According to r2SCAN+U, Ni2O3 (space group R-3c, rhombohedral) has a largest atomic moment of 1.17 μB, a magnetisation of 0.51 T, a size of the spin polarisation at Fermi level of 100 % and a lead of parallel spins over the best other order of 47.4 meV per magnetic atom.